A sheet of In4TeSeS2 was studied in PBEsol, where its hole mass (harmonic mean over directions) equals 0.295 m_e.
Within vdW-DF-C09, alpha-B2O3 in P3121 (remark: doubtful) is found to have a hole mass (harmonic mean over directions) of 4.187 m_e.